DFT results

gas-phase reaction WF6 + cyclo[NHSiH2NHSiH2] → W(cyclo[NSiH2NHSiH2])F5 + HF, second reactant: a molecular model of a silazane ring of two Si; surface modeled: silicon nitride / ωB97X-D3(BJ) / W-N distance (new bond in the first product): 1.89 Å / W-N Mayer bond order (new bond in the first product): 1.32 / Hirshfeld charge on the W in the first product: 0.93 e / H-F distance (new bond in the second product): 0.93 Å / H-F Mayer bond order (new bond in the second product): 0.97
gaseous W(NtBu)⁺, quartet, cation of: (tert-butylimido)tungsten / ωB97X-D3(BJ) / W-N distance: 1.675 Å
reaction in which gaseous WF6 and Al(N(CH3)2)3 swap ligands to produce gaseous W(N(CH3)2)F5 and Al(N(CH3)2)2F / ωB97X-D3(BJ) / W-N distance (new bond in the first product): 1.91 Å / W-N Mayer bond order (new bond in the first product): 1.33 / Hirshfeld charge on the W in the first product: 0.89 e / Al-F distance (new bond in the second product): 1.66 Å / Al-F Mayer bond order (new bond in the second product): 1.05 / Hirshfeld charge on the Al in the second product: 0.64 e
protolysis reaction WF6(g) + (CH3)2NNH2(g) → W(CH3N(CH3)NH)F5(g) + HF(g) / ωB97X-D3(BJ) / W-N distance (new bond in the first product): 1.96 Å / W-N Mayer bond order (new bond in the first product): 1.63 / Hirshfeld charge on the W in the first product: 0.83 e / H-F distance (new bond in the second product): 0.93 Å / H-F Mayer bond order (new bond in the second product): 0.97